According to Meep, on r²SCAN with the gap of HSE06, shirokshinite (KNaMg2Si4O10F2) has a wire-grid extinction ratio at 193 nm of 0.1 dB and a wire-grid transmittance at 193 nm of 97 %.
According to r²SCAN's bands fitted to HSE06's (with spin-orbit coupling), pseudowollastonite-type SrGeO3 has a band gap of the bands used, in HSE06 with spin-orbit coupling of 5.28 eV.
According to hybrid DFT (HSE06), rhombohedral Mg1 Mn1 Te2 (space group R-3m) has a computed band gap of 0.9 eV.
According to r²SCAN, from the optical spectrum, Ti2W2C3 (space group C2/m) has a plasma energy of the free electrons of 4.12 eV.
According to DFT (r2SCAN), orthorhombic Ga2 Lu1 Ni1 (space group Cmcm) has a volume of 16 Å³/atom.
According to anisotropic Eliashberg theory in r²SCAN, orthorhombic Ga3 Zn1 Zr4 (space group Imm2) has a superconducting temperature by anisotropic Eliashberg theory in r2SCAN of 0.9 K.
According to ensemble Monte Carlo (on r²SCAN's valleys corrected by HSE06, with an input set by hand), rhombohedral In1 S3 Si1 (space group R-3) (bands: hse06, direction: fastest, kelvin: 300, field: 100, length: 50, mass: 0.325) (remark: with an input chosen by hand) has a mean velocity of electrons over their first 50 nm at 100 kV/cm of 0.891 10⁷ cm/s and an electron mobility along the field by Monte Carlo of 130 cm²/(V s).
According to hybrid DFT (HSE06), Y3ScO6 (space group R-3) has a computed band gap of 6.2 eV.